Computed values

Pt7ZnCu [P312] by SOGGA11 -> volume 15 Å³/atom
monoclinic CaAlGeO4F [C2/c, no. 15] by PBE0 -> volume 11 Å³/atom
tetragonal U2Ir2Tl intermetallic [P4/mbm, no. 127] by r²SCAN (remark: doubtful) -> volume 21 Å³/atom
AgSbSe [Pnma] by r²SCAN -> volume 30 Å³/atom